DFT-PBEsol predicts that Sc3CoIn2 (P4/mmm, no. 123) (P = 5 GPa) has a magnetic moment of 0.00 μB/atom.